Compound  Symmetry  System  Theory  Magnetization M [μB/atom]
Ni4Co3  No. 139  under uniaxial strain of +0.8% in the [001] direction  r²SCAN  1.17
VO2  No. 225  -  BEEF-vdW  0.33
NiPd2Pt2Co3  No. 115  -  v2-sregTM  1.03
CoRb2F6  No. 225  under uniaxial strain of -1.2% in the [001] direction  HSE  0.11